TaNb3V4Al4 (space group Pmm2), +0.5% biaxial strain in the (001) plane by r²SCAN+SOC → average volume per atom 15.6 Å3/atom
BiSb3S4O4 (space group Amm2) by HSE → average volume per atom 17.7 Å3/atom
MgAg2Sn (space group P4/mmm) by MS1 → average volume per atom 19.0 Å3/atom
AlSe (space group R3m) by LDA → average volume per atom 23.9 Å3/atom
MnGe4 (space group Im-3m) by r²SCAN → average volume per atom 18.7 Å3/atom
Mg3Zn4S5Se2 (space group R3m) by PET-OMAD-S (machine-learned potential) → average volume per atom 21.5 Å3/atom
CaC4S4 (space group I41/amd) by GGA-PBEsol → average volume per atom 23.3 Å3/atom
Mg4HgO5 (space group I4/m) by GGA-PBEsol → average volume per atom 10.5 Å3/atom